Crystal  Space group  Functional  Remark  Formation enthalpy [eV atom⁻¹]
Zr₂VFe₃  R3̄m, no. 166  DFT-r2SCAN  doubtful  -0.15
Pb₃HfTi₂O₉  P4mm, no. 99  r2SCAN+rVV10  doubtful: it relaxed to a cell whose proportions differ from the given one's by over 8%  -2.66
YSc2GaN4  Cmmm  PET-OMat-S (machine-learned potential)  -  -1.37
KCd₂InTe₃Se  Cm, no. 8  DFT-PBEsol  -  -0.49
LaYCu₂  P4/mmm, no. 123  DFT-r2SCAN  -  -0.17
Bi₂OSe₂  Cmc2₁, no. 36  DFT-r2SCAN  -  -0.68
NaAgCaSnS4  I-4  BLYP  -  -1.01
VTaAl6  P4/mmm  PET-MAD-S 1.6 (machine-learned potential)  -  -0.35